DFT results

the scandium hafnium nickel silicide Sc2HfNi4Si4 [Immm] was studied in r2SCAN meta-GGA, where its field gradient Vzz (Sc) equals 1.22 ×10²¹ V/m², its field gradient's asymmetry (Sc) equals 0.98, its quadrupole coupling size (Sc) equals 6.50 MHz, its highest NQR line (Sc) equals 1.25 MHz, its field gradient Vzz (Hf) equals 3.82 ×10²¹ V/m² and its field gradient's asymmetry (Hf) equals 0.26. Within r2SCAN meta-GGA, the lithium zirconium oxide Li8ZrO6 [R-3] is found to have a field gradient Vzz (Zr) of -2.74 ×10²¹ V/m², a field gradient's asymmetry (Zr) of 0.00, a quadrupole coupling size (Zr) of 11.6 MHz, a highest NQR line (Zr) of 3.49 MHz, a field gradient Vzz (O) of -1.26 ×10²¹ V/m² and a field gradient's asymmetry (O) of 0.63. Within r2SCAN meta-GGA, the Zr-Ru compound Zr13Ru2 [P-1] is found to have a field gradient Vzz (Ru) of -9.99 ×10²¹ V/m², a field gradient's asymmetry (Ru) of 0.39, a quadrupole coupling size (Ru) of 111 MHz and a highest NQR line (Ru) of 32.4 MHz. Within r2SCAN+rVV10, C10H10Li2O8S2 [P21/c] is found to have a field gradient Vzz (Li) of -0.088 ×10²¹ V/m², a field gradient's asymmetry (Li) of 0.14, a quadrupole coupling size (Li) of 0.085 MHz, a highest NQR line (Li) of 0.043 MHz, a field gradient Vzz (S) of -2.09 ×10²¹ V/m² and a field gradient's asymmetry (S) of 0.49. Within r2SCAN meta-GGA, Ba4RhO6 [R-3c] is found to have a field gradient Vzz (Rh) of -16.4 ×10²¹ V/m², a field gradient's asymmetry (Rh) of 0.27, a field gradient Vzz (O) of 10.4 ×10²¹ V/m², a field gradient's asymmetry (O) of 0.16, a quadrupole coupling size (O) of 6.46 MHz and a highest NQR line (O) of 1.93 MHz. the calcium platinum copper germanide Ca2Pt3CuGe4 [P-4m2] was studied in r2SCAN meta-GGA, where its field gradient Vzz (Ca) equals 0.99 ×10²¹ V/m², its field gradient's asymmetry (Ca) equals 0.44, its quadrupole coupling size (Ca) equals 0.981 MHz, its highest NQR line (Ca) equals 0.206 MHz, its field gradient Vzz (Cu) equals 1.31 ×10²¹ V/m² and its field gradient's asymmetry (Cu) equals 0.00. Within r2SCAN+U, the indium aluminum chromium fluoride InAlCrF6 [C2] is found to have a field gradient Vzz (In) of 3.25 ×10²¹ V/m², a field gradient's asymmetry (In) of 0.74, a quadrupole coupling size (In) of 60.7 MHz, a highest NQR line (In) of 9.65 MHz, a field gradient Vzz (Al) of 0.60 ×10²¹ V/m² and a field gradient's asymmetry (Al) of 0.35. Within r2SCAN+U, Ca2Fe2O5 (dicalcium ferrite) [Fmmm] is found to have a field gradient Vzz (Ca) of 1.41 ×10²¹ V/m², a field gradient's asymmetry (Ca) of 0.61, a quadrupole coupling size (Ca) of 1.39 MHz and a highest NQR line (Ca) of 0.286 MHz. Within r2SCAN meta-GGA, LaMg6Ag6 [Immm] is found to have a field gradient Vzz (La) of 3.90 ×10²¹ V/m², a field gradient's asymmetry (La) of 0.65, a quadrupole coupling size (La) of 19.4 MHz and a highest NQR line (La) of 3.98 MHz. ZnMnSe2 [R3m] was studied in r2SCAN meta-GGA, where its field gradient Vzz (Zn) equals 0.129 ×10²¹ V/m², its field gradient's asymmetry (Zn) equals 0.18, its quadrupole coupling size (Zn) equals 0.381 MHz, its highest NQR line (Zn) equals 0.114 MHz, its field gradient Vzz (Mn) equals -0.35 ×10²¹ V/m² and its field gradient's asymmetry (Mn) equals 0.79. Mg5Bi [Cmmm] was studied in r2SCAN meta-GGA, where its field gradient Vzz (Bi) equals 15.5 ×10²¹ V/m², its field gradient's asymmetry (Bi) equals 0.19, its quadrupole coupling size (Bi) equals 158 MHz and its highest NQR line (Bi) equals 26.3 MHz. the lanthanum gold oxide LaAu2O4 [C2/c] was studied in r2SCAN meta-GGA, where its field gradient Vzz (La) equals -1.79 ×10²¹ V/m², its field gradient's asymmetry (La) equals 0.47, its quadrupole coupling size (La) equals 8.93 MHz and its highest NQR line (La) equals 1.87 MHz. the potassium ytterbium bismuth arsenide K2Yb2BiAs [P4mm] was studied in r2SCAN+rVV10, where its field gradient Vzz (Bi) equals 17.4 ×10²¹ V/m², its field gradient's asymmetry (Bi) equals 0.00, its quadrupole coupling size (Bi) equals 177 MHz, its highest NQR line (Bi) equals 29.6 MHz, its field gradient Vzz (As) equals 2.88 ×10²¹ V/m² and its field gradient's asymmetry (As) equals 0.00. Within r2SCAN+rVV10, Te3Se [C2/m] is found to have a field gradient Vzz (Se) of -29.1 ×10²¹ V/m² and a field gradient's asymmetry (Se) of 0.23. Within r2SCAN+U, CoZrSbO6 [P42nm] is found to have a field gradient Vzz (Co) of 19.9 ×10²¹ V/m², a field gradient's asymmetry (Co) of 0.14, a quadrupole coupling size (Co) of 202 MHz, a highest NQR line (Co) of 43.2 MHz, a field gradient Vzz (Zr) of 7.73 ×10²¹ V/m² and a field gradient's asymmetry (Zr) of 0.16. Within r2SCAN meta-GGA, BaHfRuO6 [P312] is found to have a field gradient Vzz (Ba) of -6.38 ×10²¹ V/m², a field gradient's asymmetry (Ba) of 0.30, a quadrupole coupling size (Ba) of 36.4 MHz, a highest NQR line (Ba) of 18.5 MHz, a field gradient Vzz (Hf) of 13.1 ×10²¹ V/m² and a field gradient's asymmetry (Hf) of 0.11.